Simulation summary

Co2 N2 Sr1 in I4/mcm was studied in PBEsol, where its formation enthalpy equals -0.45 eV/atom. A neutral aluminum vacancy defect (VAl) (site 2 of 5) in Al7 Cu1 Ni1 Pt3 in Amm2 (24-atom supercell) was studied in r2SCAN+SOC, where its DOS within ~0.4 eV of E_F equals 0.416 states/eV per atom. Sulfur-site bromine (BrS) (site 3 of 3) in Mo1 S3 Se1 W1 in Pmc21 (1/12 substitution) was studied in r2SCAN+D3(BJ), where its lattice parameter a equals 3.216 Å, its b-axis lattice constant equals 5.550 Å, its c lattice constant equals 12.71 Å, its average of the 3 shortest interatomic distances from the doping site equals 2.649 Å and its relative change in volume per atom equals 1.633 %. V4Mn7NiGa4 in P-43m was studied in BEEF-vdW (remark: doubtful), where its calculated energy band gap equals 0.00 eV. Nickel-site gold (AuNi) in Cl1 H1 Ni1 O1 in Cm (1/9 substitution) was studied in BEEF-vdW (remark: doubtful: the moment doesn't fit the electron count, so bands are partly filled on this k-mesh), where its total spin magnetic moment of the cell equals 15.97 μB and its highest spin magnetic moment among all atomic sites equals 1.530 μB. Within r2SCAN, a neutral native actinium interstitial (Ac(i)) in Ac4 Cl5 Co1 in C2/m (30-atom supercell) (remark: doubtful) is found to have a largest host-atom relaxation distance of 0.677 Å. Within r2SCAN+rVV10, Al1 C2 O1 Ti4 in Amm2 is found to have a DOS within ~0.4 eV of E_F of 0.342 states/eV per atom. Br4 Cl2 Li1 Na1 Pb2 in P1 was studied in r2SCAN, where its volume per atom equals 29.9 A^3/atom.